Calculated properties

We ran r2SCAN+rVV10 on the band of the Si-O stretch of OH bonded to Si (mixed with the motion of the slab's own bonds; the lower in wavenumber of 2 such; one mode per cell) at the reacting site before the step O-Hf(C5H5)(NMe2)2* → O-HfH(C5H5)(NMe2)* + MeN=CH2 (earlier: HfCp(NMe2)3 binds at O-H and loses NMe2 as HNMe2) on α-cristobalite SiO2(101) with 4.9 single silanols per nm² (1.6 nm² cell) (remark: such values missed their lab check in r2SCAN+rVV10) and found that its harmonic normal-mode frequency is 907 1/cm and its harmonic frequency with H replaced by D is 906 1/cm.
When the band of the antisymmetric Si-Cl stretch of Cl bonded to Si (one mode per cell) at the reacting site after the step SiCl2(g) → SiCl2* (at the two atoms of one dimer (bare Ge and bare Ge)) on Si(001)-(2×1) slab with the remaining surface sites passivated by hydrogen (cell covering 2.4 square nanometres) is calculated with r2SCAN+rVV10 (remark: the product may have lower forms), the harmonic normal-mode frequency is 570 1/cm.